Within r2SCAN meta-GGA, the (110) surface of cubic CoCuTi2 (Fm-3m, #225) (6.3 Å thick) is found to have a density of states within about 0.2 eV of the Fermi level of 0.940 states/eV per atom.
orthorhombic Mo4TaTi (Cmmm, #65) was studied in r2SCAN meta-GGA, where its density of states within about 0.2 eV of the Fermi level equals 0.560 states/eV per atom.
Within DFT-LDA, the (0001) surface of CrRh2 (P63/mmc) (12.7 Å film) is found to have a density of states within about 0.2 eV of the Fermi level of 0.788 states/eV per atom.
Within r2SCAN+SOC, the (110) surface of cubic AgCuLaY (F-43m, #216) (12.7 Å thick) is found to have a density of states within about 0.2 eV of the Fermi level of 0.847 states/eV per atom.
The (111) surface of cubic BCo6Ti2 (Fm-3m, #225) (16.7 Å thick) was studied in GGA-PBEsol, where its density of states within about 0.2 eV of the Fermi level equals 0.900 states/eV per atom, its spin polarisation near the Fermi level equals -14.87 % and its largest spin moment on one atom equals 0.635 μB.
Within HSE06 hybrid DFT, the (100) surface of monoclinic Al8Mo2W (C2/m, #12) (4.5 Å thick) is found to have a density of states within about 0.2 eV of the Fermi level of 0.335 states/eV per atom.
Within GGA-PBEsol, tetragonal Ca2N2Rh (I4/mmm, #139) is found to have a density of states within about 0.2 eV of the Fermi level of 0.687 states/eV per atom, a shear modulus (Hill average) of 49.87 GPa, a Young's modulus (Hill average) of 126.9 GPa, an elastic constant C11 of 122.5 GPa, an elastic constant C12 of 66.60 GPa and an elastic constant C13 of 61.55 GPa.
The (100) surface of monoclinic Mo4W5 (C2/m, #12) (9.4 Å thick) was studied in GGA-PBEsol, where its density of states within about 0.2 eV of the Fermi level equals 1.051 states/eV per atom.
A (110)-oriented film of Al2Ca4N (approximately 8 Å thick, indexed in the unit cell of the ordered structure) was studied in MGGAC, where its density of states within about 0.2 eV of the Fermi level equals 0.330 states/eV per atom.
Within r2SCAN meta-GGA, the (110) surface of tetragonal Hf2IrMn (P4/mmm, #123) (9.0 Å thick) (remark: doubtful) is found to have a density of states within about 0.2 eV of the Fermi level of 0.463 states/eV per atom.
Within r2SCAN-L, the (001) surface of cubic Co5Se8 (F-43m, #216) (14.5 Å thick) is found to have a density of states within about 0.2 eV of the Fermi level of 0.574 states/eV per atom.
Within GGA-PBEsol, the (100) surface of monoclinic Al8Mo2Nb (C2/m, #12) (13.6 Å thick) is found to have a density of states within about 0.2 eV of the Fermi level of 0.430 states/eV per atom.
The (0001) surface of trigonal In2Te (P-3m1, #164) (11.0 Å thick) was studied in GGA-PBEsol, where its density of states within about 0.2 eV of the Fermi level equals 0.422 states/eV per atom.
Within vdW-DF3-opt2, the (311) surface of BaBi3 (Pm-3m) (9.1 Å film) (remark: doubtful) is found to have a density of states within about 0.2 eV of the Fermi level of 0.444 states/eV per atom.
Within r2SCAN meta-GGA, the (11-20) surface of rhombohedral CGaV2 (R-3m, #166) (4.4 Å thick) is found to have a density of states within about 0.2 eV of the Fermi level of 0.456 states/eV per atom.
Within GGA-PBEsol, the (110) surface of monoclinic FeNi4Pd (C2/m, #12) (9.6 Å thick) is found to have a density of states within about 0.2 eV of the Fermi level of 1.176 states/eV per atom, a spin polarisation near the Fermi level of -70.83 % and a largest spin moment on one atom of 2.950 μB.